Calculated properties

We ran SevenNet-0 (machine-learned potential) on Li2BaPH in Cmcm, orthorhombic and found that its Voigt–Reuss–Hill shear modulus is 22.98 GPa, its VRH Young's modulus is 57.00 GPa, its ν_VRH is 0.240, its longitudinal sound speed in the polycrystalline material is 4.516 km s⁻¹, its v_t (polycrystal) is 2.642 km s⁻¹ and its Debye temperature derived from elastic moduli is 329.9 K.
When ordered Hg0.5Zn0.5Se in Ima2, orthorhombic is calculated with DFT (PBEsol), the cell volume per atom is 25.6 A^3/atom.